HSE06 predicts that the (Si(Al) + Si(Al)) complex in α-aluminium oxide (lowest-energy configuration for each charge state) (remark: the pair may not be bound; not checked against measurements) has a relaxation volume (charge +2, Fermi level at the valence band top) of -4.3 Å³, a relaxation volume (charge +2, Fermi level at the conduction band bottom) of 12.1 Å³, a slope of the formation energy with tensile biaxial strain in the (001) plane (charge +2, Fermi level at the valence band top) of 283 meV/%, a slope of the formation energy with tensile strain under uniaxial stress along [100] (charge +2, Fermi level at the valence band top, minimum over orientations) of 98 meV/% and a slope of the formation energy with tensile strain under uniaxial stress along [100] (charge +2, Fermi level at the valence band top, maximum over orientations) of 101 meV/%.
r2SCAN gives Ni(Mg) in rock salt magnesia (lowest-energy configuration for each charge state) (remark: not checked against measurements) a relaxation volume (charge 0) of -0.7 Å³.
HSE06 gives Pt on Si's site next to interstitial C in diamond cubic Si [Fd-3m] (in its lowest form at each charge) a relaxation volume (charge -1, Fermi level at the valence band top) of 0.4 Å³, a relaxation volume (charge -1, Fermi level at the conduction band bottom) of 3.2 Å³, a slope of the formation energy with tensile biaxial strain in the (001) plane (charge -1, Fermi level at the valence band top, minimum over orientations) of -141 meV/%, a slope of the formation energy with tensile biaxial strain in the (001) plane (charge -1, Fermi level at the valence band top, maximum over orientations) of 272 meV/%, a slope of the formation energy with tensile strain under uniaxial stress along [110] (charge -1, Fermi level at the valence band top, minimum over orientations) of -108 meV/% and a slope of the formation energy with tensile strain under uniaxial stress along [110] (charge -1, Fermi level at the valence band top, maximum over orientations) of 139 meV/%.
HSEsol predicts that the (Zr(Y) + V(O)) complex in bixbyite yttrium(III) oxide (lowest-energy configuration for each charge state) (remark: the spin is unsure; not checked against measurements) has a relaxation volume (charge -1, Fermi level at the valence band top) of 0.2 Å³, a relaxation volume (charge -1, Fermi level at the conduction band bottom) of -4.1 Å³, a slope of the formation energy with tensile biaxial strain in the (001) plane (charge -1, Fermi level at the valence band top, minimum over orientations) of -9 meV/%, a slope of the formation energy with tensile biaxial strain in the (001) plane (charge -1, Fermi level at the valence band top, maximum over orientations) of 5 meV/%, a slope of the formation energy with tensile strain under uniaxial stress along [110] (charge -1, Fermi level at the valence band top, minimum over orientations) of -30 meV/% and a slope of the formation energy with tensile strain under uniaxial stress along [110] (charge -1, Fermi level at the valence band top, maximum over orientations) of 34 meV/%.
HSE06 gives Au(Zn) in zinc blende ZnSe [F-43m, No. 216] (lowest-energy configuration for each charge state) (remark: not checked against measurements) a relaxation volume (charge +1, Fermi level at the valence band top) of 7.5 Å³, a relaxation volume (charge +1, Fermi level at the conduction band bottom) of 19.1 Å³, a slope of the formation energy with tensile biaxial strain in the (001) plane (charge +1, Fermi level at the valence band top, minimum over orientations) of -56 meV/%, a slope of the formation energy with tensile biaxial strain in the (001) plane (charge +1, Fermi level at the valence band top, maximum over orientations) of -9 meV/%, a slope of the formation energy with tensile strain under uniaxial stress along [110] (charge +1, Fermi level at the valence band top, minimum over orientations) of -56 meV/% and a slope of the formation energy with tensile strain under uniaxial stress along [110] (charge +1, Fermi level at the valence band top, maximum over orientations) of 0 meV/%.
HSE06 predicts that the (Ca(Ga) + V(O)) complex in monoclinic gallia (lowest-energy configuration for each charge state) (remark: not checked against measurements) has a relaxation volume (charge +1, Fermi level at the valence band top) of 9.8 Å³, a relaxation volume (charge +1, Fermi level at the conduction band bottom) of 17.2 Å³, a slope of the formation energy with tensile biaxial strain in the (001) plane (charge +1, Fermi level at the valence band top) of -119 meV/% and a slope of the formation energy with tensile strain under uniaxial stress along [100] (charge +1, Fermi level at the valence band top) of -36 meV/%.
r2SCAN predicts that Al on Ge's site next to Si on Ge's site in rutile GeO2 [P42/mnm] (in its lowest form at each charge) (remark: not checked against measurements) has a relaxation volume (charge -1, Fermi level at the valence band top) of -4.9 Å³, a relaxation volume (charge -1, Fermi level at the conduction band bottom) of -13.1 Å³, a slope of the formation energy with tensile biaxial strain in the (001) plane (charge -1, Fermi level at the valence band top) of 68 meV/% and a slope of the formation energy with tensile strain under uniaxial stress along [100] (charge -1, Fermi level at the valence band top) of 18 meV/%.
HSE06 gives the (Lu(Hf) + Ta(Hf)) complex in baddeleyite-type hafnium dioxide (lowest-energy configuration for each charge state) (remark: not checked against measurements) a relaxation volume (charge +1, Fermi level at the valence band top) of 1.9 Å³ and a relaxation volume (charge +1, Fermi level at the conduction band bottom) of 1.9 Å³.
r2SCAN predicts that Hf on Al's site next to Sr on La's site in rhombohedral LaAlO3 [R-3c] (in its lowest form at each charge) (remark: rough, as the host's stress is far from linear; not checked against measurements) has a relaxation volume (charge 0) of 15.2 Å³, a slope of the formation energy with tensile biaxial strain in the (001) plane (charge 0) of -301 meV/%, a slope of the formation energy with tensile strain under uniaxial stress along [100] (charge 0, minimum over orientations) of -74 meV/% and a slope of the formation energy with tensile strain under uniaxial stress along [100] (charge 0, maximum over orientations) of -60 meV/%.
r2SCAN predicts that iodine trapped by the nickel vacancy in cubic nickel monoaluminide [Pm-3m, No. 221] (I coordinated by 8 Al and 6 Ni) (remark: rough, from a coarse k-mesh) has a relaxation volume of 20.0 Å³.
HSE06 gives Ge on Ga's site next to interstitial N in wurtzite GaN [P63mc] (in its lowest form at each charge) (remark: not checked against measurements) a relaxation volume (charge 0) of 10.9 Å³, a slope of the formation energy with tensile biaxial strain in the (001) plane (charge 0) of -229 meV/%, a slope of the formation energy with tensile strain under uniaxial stress along [100] (charge 0, minimum over orientations) of -114 meV/% and a slope of the formation energy with tensile strain under uniaxial stress along [100] (charge 0, maximum over orientations) of -5 meV/%.
r2SCAN gives sulfur trapped by the zirconium vacancy in orthorhombic zirconium disilicide [Cmcm, No. 63] (S coordinated by 2 Si and 5 Zr, host Si displaced from the lattice sites) (remark: rough, from a coarse k-mesh) a relaxation volume of 2.2 Å³.